Simulation summary

gallium aluminum arsenide Ga2Al3As5 in #119 | r2SCAN (remark: without LO-TO splitting) | highest phonon wavenumber at q = 0 (without LO–TO splitting) 394 1/cm
sodium barium sulfide Na2BaS2 in #164 | PET-MAD-S 1.6 (machine-learned potential) (remark: without LO-TO splitting) | highest phonon wavenumber at q = 0 (without LO–TO splitting) 232 1/cm
hR24-WB3 | r2SCAN (remark: without LO-TO splitting) | highest phonon wavenumber at q = 0 (without LO–TO splitting) 978 1/cm
Ga2In2AsP2Sb in #3 | r2SCAN (remark: without LO-TO splitting) | highest phonon wavenumber at q = 0 (without LO–TO splitting) 312 1/cm
lanthanum platinum palladium phosphide La2PtPdP2 in #187, biaxial ε∥ = -2%, (0001) plane | r2SCAN (remark: without LO-TO splitting) | highest phonon wavenumber at q = 0 (without LO–TO splitting) 305 1/cm
CsRb2PF6 in R3 | CAM-B3LYP (remark: without LO-TO splitting) | highest phonon wavenumber at q = 0 (without LO–TO splitting) 738 1/cm
tin scandium telluride SnSc4Te7 in #164 | r2SCAN+rVV10 (remark: without LO-TO splitting) | highest phonon wavenumber at q = 0 (without LO–TO splitting) 248 1/cm
Ta4GeC2P in #187 | PBEsol (remark: without LO-TO splitting) | highest phonon wavenumber at q = 0 (without LO–TO splitting) 653 1/cm
LaAuPb intermetallic in #186 | PBEsol (remark: without LO-TO splitting) | highest phonon wavenumber at q = 0 (without LO–TO splitting) 136 1/cm
Cd2Pb4Se5Te in #164, biaxial ε∥ = +0.75%, (0001) plane | HSE06 (remark: without LO-TO splitting) | highest phonon wavenumber at q = 0 (without LO–TO splitting) 154 1/cm
Bi2OSe2 in #36 | PBEsol (remark: without LO-TO splitting) | highest phonon wavenumber at q = 0 (without LO–TO splitting) 424 1/cm
lithium silver gallium telluride LiAgGa2Te4 in #82, +1.2% strain applied along the [110] axis | r2SCAN (remark: without LO-TO splitting) | highest phonon wavenumber at q = 0 (without LO–TO splitting) 310 1/cm
rutile SnO2 in P42/mnm | rigid-ion Morse (force field) (remark: without LO-TO splitting) | highest phonon wavenumber at q = 0 (without LO–TO splitting) 857 1/cm [expt.: highest zone-centre phonon = 776 cm⁻¹ (rutile, B2g Raman)]
Ti4Ni4In2BiSb in I-4, -0.5% biaxial strain in the (001) plane | r2SCAN (remark: without LO-TO splitting) | highest phonon wavenumber at q = 0 (without LO–TO splitting) 266 1/cm
NiCu6Zn intermetallic in #123 | MACE-MPA-0 (machine-learned potential) (remark: without LO-TO splitting) | highest phonon wavenumber at q = 0 (without LO–TO splitting) 235 1/cm
Ba2Sr3Pd intermetallic in #71, (001) plane strained biaxially by -2.4%, remaining dimensions unchanged | PET-OMAD-S (machine-learned potential) (remark: without LO-TO splitting) | highest phonon wavenumber at q = 0 (without LO–TO splitting) 155 1/cm